Simulation summary

When CCHCO* → CHC* + CO* on Ru(0001) is calculated with optB88-vdW//rev-vdW-DF2 (remark: not checked against measurements), the ΔEr (each adsorbed species calculated separately) is -0.56 eV.